Calculated properties

Within r2SCAN, Co2 Cu1 Ni4 in R-3m, no. 166 is found to have a spectral reflectance R(λ) at 450 nm of 63 %, a spectral reflectance R(λ) at 550 nm of 64 %, a spectral reflectance R(λ) at 633 nm of 68 % and a spectral reflectance R(λ) at 650 nm of 69 %.
Within r2SCAN, C2 Er1 W1 in Pnma, no. 62 is found to have a bare intraband plasma frequency ħω_p of 3.34 eV, a minimum unscreened plasma energy over polarizations of 2.53 eV, a lowest plasmon frequency of 17.38 eV, an α_s (opaque sample) of 50 %, a luminous transmittance of a 10 nm thick film of 26 % and a width of the hyperbolic region of 0.00 eV.